DFT results

DFT-PBEsol run on Pt6Pd5Ga in Immm, (001) surface, 17.5-Å-thick slab finished: vacuum work function = 5.39 eV
DFT (LDA) run on Ti4In2C in I41/amd, (001) surface, 19.1-Å-thick slab finished: vacuum work function = 4.19 eV
vdW-DF2 run on AgCu4Al3 in P3m1, (11-20) surface, 5.5-Å-thick slab finished: vacuum work function = 4.22 eV
DFT-HSE06 run on LaNiCu2 in R3m, (11-20) surface, 8.2-Å-thick slab finished: vacuum work function = 3.30 eV
DFT-r2SCAN run on Mn3Ga2Al in Cmmm, (100) surface, 5.7-Å-thick slab finished: vacuum work function = 4.43 eV
r²SCAN+rVV10 run on TiW2AgAl5 in Fmm2, (010) surface, 20.2-Å-thick slab finished: vacuum work function = 4.52 eV
DFT-HSE06 run on PtNiGe2 in P21/m, (010) surface, 3.6-Å-thick slab finished: vacuum work function = 5.11 eV
DFT (LDA) run on YNi2Cu4 in I4/mmm, (101) surface, 11.3-Å-thick slab finished: vacuum work function = 4.90 eV
HISS run on Co5Ni2, (001)-oriented film, ~11 Å thick ({210} of the parent cubic lattice), outermost Co replaced by Fe (remark: doubtful: the run may have ended in a false, metastable or unconverged electronic or spin state) finished: vacuum work function = 3.71 eV
DFT-r2SCAN run on Ag2Sn3Se8 in C2/m, (100) surface, 12.5-Å-thick slab finished: vacuum work function = 5.90 eV
DFT-HSE06 run on TaNbSn in I4mm, (100) surface, 5.3-Å-thick slab finished: vacuum work function = 3.91 eV
DFT-HSE06 run on Co2Cu5 in C2/m, (100) surface, 12.3-Å-thick slab (remark: doubtful: the cells may be in different spin or electronic states, so their differences needn't come from the stated change) finished: vacuum work function = 4.36 eV
DFT-r2SCAN run on Nb2NiAl3 in P63/mmc, (10-10) surface, 13.3-Å-thick slab finished: vacuum work function = 4.09 eV
HISS run on Ta4CN in C2/m, (010) surface, 9.3 Å film finished: vacuum work function = 3.55 eV
DFT-HSE06 run on MgOsO4, (010)-oriented film, ~13 Å slab cut parallel to {110} of the tetragonal parent structure, with S occupying the outermost O sites (remark: doubtful) finished: vacuum work function = 5.75 eV
DFT-HSE06 run on YbHg in Pm-3m, (110) surface, 7.8 Å film finished: vacuum work function = 3.09 eV